DFT results

Cl2I4Tl2Zr in No. 12 / r2SCAN+rVV10 / absolute value of eQV_zz/h at the chlorine nucleus 5.95 MHz / highest pure quadrupole resonance frequency of chlorine 3.04 MHz
FeSTe in No. 31 / DFT (r2SCAN) / absolute value of eQV_zz/h at the sulfur nucleus 17.2 MHz / highest pure quadrupole resonance frequency of sulfur 8.81 MHz
CrMn3O8 in No. 166 / r2SCAN+U+rVV10 / average partial charge on manganese by Bader partitioning 2.00 e / average partial charge on chromium by Bader partitioning 2.07 e / average partial charge on oxygen by Bader partitioning -1.01 e
Bi2Na3PmTe6 in No. 12 / hybrid DFT (HSE06) (remark: 4f levels left out) / computed band gap 2.24 eV
SiTa2Te4 in No. 14 / r2SCAN+rVV10 shifted to the HSE06 gap / refractive index n for 589 nm light polarised almost normal to the a–b plane 3.73 / principal refractive index at 589 nm (5° from a) 4.61 / RI at 589 nm (along b) 4.47
As2BiPd4 in No. 136 / DFT (r2SCAN) / worst-axis resistivity scaling figure of merit ρ0 × λ 25.0 ×10⁻¹⁶ Ω m²
C9H16B9CoP2 in P-1 / r2SCAN+rVV10 / V/N 9.7 Å³ per atom
Ge2LaNi3 in No. 194 / DFT (r2SCAN) / number of electrons in occupied 5d states per La atom 2.2 / occupied La 5d band center relative to the Fermi level -2.42 eV / number of electrons in occupied 4f states per La atom 0.2 / occupied La 4f band center relative to the Fermi level -1.72 eV / number of electrons in occupied 3d states per Ni atom 8.9 / occupied Ni 3d band center relative to the Fermi level -1.96 eV
Br4LiNaSn in No. 74 / r2SCAN+rVV10 / formation energy from the elements -1.33 eV/atom
Ga2LaRh2Sc in No. 164 / DFT (r2SCAN) (remark: metallic, and in good metals electrons carry most of the heat) / bulk modulus divided by modulus of rigidity 2.69 / longitudinal sound velocity 4.48 km/s / shear-wave speed cs 2.24 km/s / mean sound velocity vm 2.51 km/s / Debye temp. 276 K / κph,min 0.68 W/(m·K)
CuGaZn4 in No. 140 / DFT (r2SCAN) / real part of the dielectric function at 633 nm -23 / imaginary dielectric function ε2(633 nm) 30
Zn2Al in I4/mmm / DFT (r2SCAN) / number of electrons in occupied 3d states per Zn atom 10 / occupied Zn 3d band center relative to the Fermi level -7.93 eV / number of electrons in occupied 3p states per Al atom 2.8 / occupied Al 3p band center relative to the Fermi level -4.54 eV
Sr2Ca2Bi2Se in I4/mmm / r2SCAN shifted to the HSE06 gap + spin-orbit coupling / refractive index perpendicular to the c axis at 589 nm 3.56 / c-axis refractive index at 589 nm 3.75
Bi2CrZr6 in No. 189 / r2SCAN + spin-orbit coupling / magnetic anisotropy energy density 0.11 MJ/m³ / magnetocrystalline energy 0.14 meV per magnetic atom / spin magnetization 0.16 T
Ag2VF7 in C2/c / DFT (r2SCAN) / ρ_calc 4.76 g/cc
C4H2Cl2N4O2 in No. 15 / r2SCAN+rVV10 / number of electrons in occupied 2p states per N atom 3.3 / normalized first moment of the occupied N 2p projected density of states about the VBM -4.70 eV / number of electrons in occupied 3p states per Cl atom 5.0 / normalized first moment of the occupied Cl 3p projected density of states about the VBM -2.78 eV